Simulation summary

Within PBE+D3(BJ), VPt3Se8 [P-3m1] (uniaxial strain ε = +1% along [1-100]) is found to have an average DOS within approximately ±0.4 eV of the Fermi level of 0.384 states/eV per atom, a spin polarisation in the vicinity of the Fermi level of 42.75 %, a largest local spin magnetic moment μ_spin of 1.587 μB, an elastic strain energy of 0.606 meV/atom and an axial stress under uniaxial loading (tensile positive) of 1.043 GPa.
IrPd2Ni5Si8 [Pm] was studied in r2SCAN+SOC, where its average DOS within approximately ±0.4 eV of the Fermi level equals 0.286 states/eV per atom.
Within DFT-PBEsol, Na2Mn2PAs [P4mm] (in the ferromagnetic phase) is found to have an average DOS within approximately ±0.4 eV of the Fermi level of 0.593 states/eV per atom, a spin polarisation in the vicinity of the Fermi level of -19.11 % and a largest local spin magnetic moment μ_spin of 1.569 μB.
NbSi5C3Ge3 [P3m1] (+2.4% equibiaxial strain in (0001)) was studied in DFT-PBE, where its average DOS within approximately ±0.4 eV of the Fermi level equals 0.275 states/eV per atom, its elastic strain energy equals 6.879 meV/atom and its avg. in-plane stress (+ = tension) equals 3.325 GPa.
Within optB88-vdW, WHfS3Te [P-6m2] is found to have an average DOS within approximately ±0.4 eV of the Fermi level of 0.312 states/eV per atom.
Within DFT-PBEsol, PdNiGeSi [Pm] (uniaxial strain ε = -2% along [100]) is found to have an average DOS within approximately ±0.4 eV of the Fermi level of 0.284 states/eV per atom, an elastic strain energy of 2.541 meV/atom and an axial stress under uniaxial loading (tensile positive) of -2.956 GPa.
ZrMoSi4 [P2] (uniaxial strain ε = -0.8% along [001]) was studied in revTPSS, where its average DOS within approximately ±0.4 eV of the Fermi level equals 0.313 states/eV per atom.
Within DFT-PBE, spinel LiTi2O4 ((001) in-plane biaxial strain of +4.5%, no out-of-plane cell relaxation) is found to have an average DOS within approximately ±0.4 eV of the Fermi level of 0.376 states/eV per atom, an elastic strain energy of 36.16 meV/atom and an avg. in-plane stress (+ = tension) of 11.17 GPa.
PbSi5C2Ge4 [Pm] was studied in PW91, where its average DOS within approximately ±0.4 eV of the Fermi level equals 0.225 states/eV per atom.
Within r2SCAN+SOC, TaNb6C7 [R-3m] (fixed TaNb6N7 cell) is found to have an average DOS within approximately ±0.4 eV of the Fermi level of 0.338 states/eV per atom.
In5TlBi6 [P-4m2] was studied in DFT (LDA) (remark: doubtful), where its average DOS within approximately ±0.4 eV of the Fermi level equals 0.269 states/eV per atom.
Within DFT-PBEsol, GaSn2 [P2] (remark: doubtful) is found to have an average DOS within approximately ±0.4 eV of the Fermi level of 0.456 states/eV per atom.
Within DFT (LDA), Co3NiSi8 [R-3m] (uniaxial strain ε = -1% along [11-20]) is found to have an average DOS within approximately ±0.4 eV of the Fermi level of 0.280 states/eV per atom.
Within revPBE, W2CoPtP2 [Pmn21] (-1% biaxial strain in the (001) plane) is found to have an average DOS within approximately ±0.4 eV of the Fermi level of 0.618 states/eV per atom.
TaMo3As4 [Cmc2_1] (applied [001]–[010] shear of +2.25%) was studied in DFT-PBE, where its average DOS within approximately ±0.4 eV of the Fermi level equals 0.611 states/eV per atom, its elastic strain energy equals 3.272 meV/atom and its stress in shear equals 2.765 GPa.
molybdenum [I4/mmm] was studied in DFT (LDA), where its average DOS within approximately ±0.4 eV of the Fermi level equals 0.941 states/eV per atom.
Within DFT-PBEsol, dicobalt silicide [Pnma] (in the ferromagnetic phase) is found to have an average DOS within approximately ±0.4 eV of the Fermi level of 1.013 states/eV per atom, a spin polarisation in the vicinity of the Fermi level of -7.09 % and a largest local spin magnetic moment μ_spin of 0.332 μB.
In2NAs [P3m1] (+0.75% biaxial strain in the (0001) plane) was studied in DFT-PBE, where its average DOS within approximately ±0.4 eV of the Fermi level equals 0.148 states/eV per atom, its elastic strain energy equals 0.715 meV/atom and its avg. in-plane stress (+ = tension) equals 0.822 GPa.
IrAgCuAl9 [P4mm] ((001) in-plane biaxial strain of +2.25%, no out-of-plane cell relaxation) was studied in DFT-PBEsol, where its average DOS within approximately ±0.4 eV of the Fermi level equals 0.355 states/eV per atom and its avg. in-plane stress (+ = tension) equals 5.173 GPa.
PdPt3Ni4Si8 [Pm] (at 20 gigapascals) was studied in DFT-PBEsol, where its average DOS within approximately ±0.4 eV of the Fermi level equals 0.254 states/eV per atom.
HfW2ZrO8 [P2/m] was studied in DFT (r2SCAN), where its average DOS within approximately ±0.4 eV of the Fermi level equals 0.468 states/eV per atom.
Within DFT-PBEsol, spinel CoNi2O4 [Fd-3m] (remark: doubtful) is found to have an average DOS within approximately ±0.4 eV of the Fermi level of 0.396 states/eV per atom, a spin polarisation in the vicinity of the Fermi level of -82.33 % and a largest local spin magnetic moment μ_spin of 2.175 μB.
FeCo6Pt7 [P4/mmm] was studied in vdW-DF-cx, where its average DOS within approximately ±0.4 eV of the Fermi level equals 1.189 states/eV per atom, its spin polarisation in the vicinity of the Fermi level equals -57.69 % and its largest local spin magnetic moment μ_spin equals 2.911 μB.
Within DFT (r2SCAN), ZrNb3Mo2N6 [P3m1] is found to have an average DOS within approximately ±0.4 eV of the Fermi level of 0.358 states/eV per atom.